crystal & system & functional & remark & result \\
\hline
hydroxylated ($\bar{1}$11) surface of monoclinic HfO$_{2}$ with 2.3 terminal and 2.3 bridging OH groups per nm² & N atom (in C9H17HfN2; bonded to 2 C and Hf, and to Hf of the surface; one of 2 alike) of the adsorbed product of the step O-H* + HfCp(NMe2)3 → O-Hf(C5H5)(NMe2)2* + HNMe2, surface coverage 0.76 nm⁻² & r2SCAN+rVV10 & the product may have lower forms & d$_{min}$(N–C) 1.47 angstrom; longest N–C bond length 1.48 angstrom; bonded N–Hf distance 2.21 angstrom; N(adsorbate)-Hf(surface) bond distance 2.36 angstrom; vertical distance above the highest heavy atom of the adsorbate-free surface 0.6 angstrom \\
half-monolayer (2×1) phase of O in triply coordinated sites on Mo(110) & N atom (in C6H18HfN3; bonded to 2 C and Hf, and to Mo of the surface) of reacted Hf(NMe2)4 (split into C6H18HfN3 (on Mo and O) and C2H6N (on Mo)), surface coverage 0.89 nm⁻² & r2SCAN+rVV10 & other products may be lower & d$_{min}$(N–C) 1.47 angstrom; longest N–C bond length 1.48 angstrom; bonded N–Hf distance 2.17 angstrom; N(adsorbate)-Mo(surface) bond distance 2.41 angstrom; vertical distance above the highest heavy atom of the adsorbate-free surface 1.4 angstrom \\
low-cristobalite SiO$_{2}$ (101) facet terminated by single silanols at 4.9/nm² & N atom (in C6H16HfN2; bonded to 2 C and Hf; one of 2 alike) of the adsorbed product of the step O-H* + O-Hf(NEtMe)3* → (O)2Hf(NEtMe)2* + HNEtMe (earlier: Hf(NEtMe)4 binds at O-H and loses NEtMe as HNEtMe), surface coverage 0.61 nm⁻² & r2SCAN+rVV10 & the product may have lower forms & d$_{min}$(N–C) 1.45 angstrom; longest N–C bond length 1.46 angstrom; bonded N–Hf distance 2.01 angstrom; vertical distance above the highest heavy atom of the adsorbate-free surface 2.4 angstrom \\